First-principles data

HSE gives a nearest-neighbor O_As–Hᵢ pair in zinc-blende gallium arsenide (charge +1, spin 1/2, about Cs symmetry, nucleus: As with 4 Ga at 2.43 to 2.45 Å, 2.43 Å from the atom with the most spin, mean of 2 alike) (remark: this charge is never the stable one; the isotropic part lacks core polarization; in a test radical the isotropic part was over 25% off the all-electron value) a ⁷⁵As A-tensor principal value closest to zero of 25.4 MHz, an intermediate-magnitude principal value of the ⁷⁵As hyperfine tensor of 29.5 MHz and a principal HFCC A(⁷⁵As), greatest in magnitude of 77.6 MHz.